First-principles data

Calculations on the reaction Si3H8(g) + H* → SiH3* + Si2H6(g) (exchange with a surface group; the molecule's Si atom gives one of its own H atoms to the leaving group, and takes the surface's) at a surface Si atom that is rebonded to a step on hydrogen-passivated silicon (001) 2×1 surface having SB steps with rebonded edge atoms (4.73 nm² cell) with ωB97M-V//r2SCAN+rVV10 with a CCSD(T) cluster correction (remark: not checked against measurements) yield an adsorption energy before reaction (negative if bound) of -0.60 eV, a reaction energy (from the separated reactants to the separated products) of -0.27 eV, a reaction energy (from the separated reactants to the adsorbed products, before desorption) of -0.69 eV and a desorption energy of the gaseous product of 0.42 eV.
Calculations on the reaction O-WF5* + BEt3 → O-WEtF4* + BEt2F (ligand swap with a co-reactant; following O-H* + WF6 → O-WF5* + HF; the grafted W is bonded to one O of the surface) on hydroxylated (101) surface of α-cristobalite SiO2, 4.9 OH nm⁻², all single silanols (1.63 nm² cell) with ωB97M-V//r2SCAN+rVV10 (remark: not checked against measurements) yield an adsorption energy before reaction (negative if bound) of -0.61 eV, a reaction energy (from the separated reactants to the separated products) of -0.05 eV, a reaction energy (from the separated reactants to the separated products, at the best site found) of -0.13 eV, a reaction energy (from the separated reactants to the adsorbed products, before desorption) of -0.46 eV and a desorption energy of the gaseous product of 0.41 eV.